DFT results

According to rev-vdW-DF2, Al2 Ge1 Mg1 O6 in P-3m1 ((0001) plane strained biaxially by -2.4%, remaining dimensions unchanged) has a strain energy of 16.96 meV per atom and an average in-plane stress (tensile positive) of -10.90 GPa.
According to HSE06+D3, C10H10Br4N2Pt in C2/m (+3% shear strain between [001] and [010]) has a mean NN distance of 1.346 Å, a minimum distance from H to its nearest neighbors of 1.030 Å and a first-shell H bond distance (max.) of 1.082 Å.
According to PBEsol, In2CuVS4 in Amm2 has a formation enthalpy of -0.41 eV per atom.
According to AM05, Cu3ZnAl2 in Imma has a density of states N(E) averaged over approximately EF ± 0.4 eV of 0.187 states/eV per atom.